DFT results

| Formula | Symmetry | Method | Result |
|---|---|---|---|
| 4H-aluminum nitride | - | r2SCAN meta-GGA | calculated hydrostatic band-gap deformation potential (∂E$_g$/∂ ln V) -1.53 eV; dE_g/dP 7.3 meV per GPa; calculated derivative of the smallest direct bandgap with respect to ln V -9.15 eV |
| orthorhombic MnSrO$_2$ | Pmmn, No. 59 | r2SCAN meta-GGA | ΔE$_f$ -2.42 eV per atom |
| ZnZrWO6 | Pbcn | r2SCANh | calculated E$_g$^dir 4.70 eV; ρ$_{calc}$ 7.02 g cm⁻³ |
| orthorhombic Al$_2$CoFe | Imma, No. 74 | r2SCAN meta-GGA | ρ$_{calc}$ 5.81 g cm⁻³; energy of cohesion 4.52 eV per atom; DOS at the Fermi level 0.451 per eV per atom |
| Bi2O3 | I-43d | DD-r2SCANH with spin-orbit coupling | energy by which the lowest direct gap exceeds the band gap with the DD-r2SCANH functional 0.00 eV |
| rhombohedral VSc$_3$O$_6$ | R-3, No. 148 | r2SCAN+U | volume per atom 11.5 Å³ per atom |
| tetragonal OsCrSr$_2$O$_6$ | P4/mcc, No. 124 | r2SCAN+U with spin-orbit coupling | magnetic canting angle θ 2.00 deg; weak ferromagnetic component of the moment per magnetic ion 0.086 Bohr magnetons |
| SrMo2SnAs6 | P-1 | r2SCAN meta-GGA | ρ$_{calc}$ 6.54 g cm⁻³; E$_{compound}$ − E$_{competing}$ phases 64 meV per atom; energy of cohesion 3.75 eV per atom; DOS at the Fermi level 0.27 per eV per atom |